Compound, Case, Method, Remark, Result
near-interface C interstitial in the nitrided SiO2/4H-SiC(11-20) stack, "interface 2, site 0.9 Å inside 4H-SiC, bonding (1C, 2Si) at +2 and 4Si at -2", HSE06, one site in one model; the defect moves or rebonds away from this site, "total spin moment in charge state 0 0.00 μ_B; minimum bond length at the C atom (C–Si bond), charge state 0 1.865 Å; IAO charge of the C atom, charge state 0 -1.06 e"
"silicon dangling bond bonded to three C with B substituted for the silicon atom, near the interface of Al2O3 on 4H-SiC(0001)", "0.9 Å deep in 4H-SiC, interface 1, Si-face (0001) 4H-SiC/Al2O3", HSE06, one site in one model, "total spin moment in charge state 0 0.00 μ_B; minimum bond length at the B atom (B–C bond), charge state 0 1.633 Å; IAO charge of the B atom, charge state 0 0.25 e"